Computed values

## a-HfO2 with 6.7 F/nm², reaction MoCl5 → MoCl4* + Cl* at a full inhibitor layer of butanethiol (bound by BuSH + F* → C4H9S* + HF; 4.2 per nm²), less one molecule per cell,, 1.19 nm² surface unit cell
r2SCAN+rVV10 results
remark: one patch of a glass that a learned potential made; the slab has a lower form
Bader charge on the reacting Hf atom in the transition state: 2.63 e
Bader charge on the reacting F atom in the transition state: -0.75 e
Bader charge on the reacting Mo atom in the transition state: 2.04 e
Bader charge on the reacting Cl atom in the transition state: -0.58 e

## (111)-oriented TiN terminated by a full monolayer of NH instead of the next plane of nitrogen, bis(cyclopentadienyl)ruthenium adsorbed, 0.93 nm² surface unit cell
transition-state theory on optB88-vdW//r2SCAN+rVV10 results
remark: not checked against measurements
Arrhenius activation energy of molecular desorption at 250 °C: 0.59 eV
log10[k_des,mol (s⁻¹)] at 150 °C: 9.4
log10[k_des,mol (s⁻¹)] at 250 °C: 10.8
log10[k_des,mol (s⁻¹)] at 350 °C: 11.7
log10[k_des,mol (s⁻¹)] at 450 °C: 12.3